Within DD-RSH-CAM, an In-for-Zr substitution in rhombohedral Na$_2$ZrTeO$_6$ (No. 148) (1 of 4 replaced) is found to have a calculated widest gap near the Fermi level of 4.677 eV and a calculated gap between filled and empty levels of 0.000 eV.
A Si-for-In substitution (site 2 of 3) in monoclinic In$_3$Al$_2$PSb$_4$ (No. 8) (1 of 9 replaced) was studied in r2SCAN, where its calculated widest gap near the Fermi level equals 0.582 eV and its calculated gap between filled and empty levels equals 0.000 eV.
Within DSH, monoclinic Sc$_2$AlNbO$_7$ (No. 8) is found to have a calculated widest gap near the Fermi level of 7.468 eV and a calculated gap between filled and empty levels of 7.468 eV.
trigonal PbBAsO$_5$ (No. 144) was studied in PBEsol0, where its calculated widest gap near the Fermi level equals 5.834 eV and its calculated gap between filled and empty levels equals 5.834 eV.
Within PBEsol+D3(BJ), monoclinic Ga$_8$Te$_3$Se$_3$S$_2$ (No. 8) is found to have a calculated widest gap near the Fermi level of 0.367 eV and a calculated gap between filled and empty levels of 0.367 eV.
Within HSE06, a Cd-for-Ga substitution (site 2 of 3) in monoclinic In$_2$Ga$_3$P$_3$As$_2$ (No. 8) (1 of 9 replaced) is found to have a calculated widest gap near the Fermi level of 0.996 eV and a calculated gap between filled and empty levels of 0.000 eV.
A neutral Nb-on-Zr antisite (4-fold site) in LaZr2NbO8 (I-4) (24-atom cell) was studied in DD-RSH-CAM, where its calculated widest gap near the Fermi level equals 4.109 eV, its calculated gap between filled and empty levels equals 0.000 eV, its net spin moment of the cell equals 1 μB and its largest spin moment on one atom equals 0.382 μB.
Within r²SCAN+rVV10, a neutral Li monovacancy in tavorite LiCoSO$_4$F (32 atoms per supercell) is found to have a calculated widest gap near the Fermi level of 1.030 eV and a calculated gap between filled and empty levels of 0.000 eV.
A P-for-S substitution (site 5 of 6) in rhombohedral Mg$_3$CdZn$_2$S$_6$ (No. 160) (1 of 18 replaced) was studied in HSE06, where its calculated widest gap near the Fermi level equals 2.313 eV and its calculated gap between filled and empty levels equals 0.000 eV.
Within HSE12s, monoclinic Sr$_2$ZrSnO$_6$ (No. 12) is found to have a calculated widest gap near the Fermi level of 6.120 eV and a calculated gap between filled and empty levels of 6.120 eV.
K2Sn2S5 (C2/c) was studied in HSE06, where its calculated widest gap near the Fermi level equals 2.406 eV and its calculated gap between filled and empty levels equals 2.406 eV. When K2Sn2S5 (C2/c) is measured, the band gap is 2.36 eV (monoclinic).
A P-for-Bi substitution in rhombohedral Ba$_2$BiSbO$_6$ (1 of 4 replaced) was studied in PBEsol, where its calculated widest gap near the Fermi level equals 1.076 eV and its calculated gap between filled and empty levels equals 1.076 eV.
Within r²SCAN+rVV10, S substituting for O in Rb2IrO2F4 (C2/m) (1 in 8) is found to have a calculated widest gap near the Fermi level of 0.525 eV and a calculated gap between filled and empty levels of 0.184 eV.
Within HSE06, a Na-for-Mg substitution (next to 1 S and 3 Se) in monoclinic MgCdSSe (No. 8) (1 of 8 replaced) is found to have a calculated widest gap near the Fermi level of 2.057 eV, a calculated gap between filled and empty levels of 0.000 eV, a net spin moment of the cell of 1 μB and a largest spin moment on one atom of 0.265 μB.
A Cd-for-Si substitution in beta-strontium orthosilicate (1 of 4 replaced) was studied in HSE06 (remark: doubtful: two programs disagree under PBEsol), where its calculated widest gap near the Fermi level equals 2.402 eV, its calculated gap between filled and empty levels equals 1.983 eV, its net spin moment of the cell equals 2 μB and its largest spin moment on one atom equals 0.664 μB.
A Se-for-Te substitution (site 4 of 4) in orthorhombic Cd$_8$STe$_7$ (No. 38) (1 of 14 replaced) was studied in HSE06, where its calculated widest gap near the Fermi level equals 1.414 eV and its calculated gap between filled and empty levels equals 1.414 eV.